L12 AuAg3; PBEsol; E_f: -0.04 eV/atom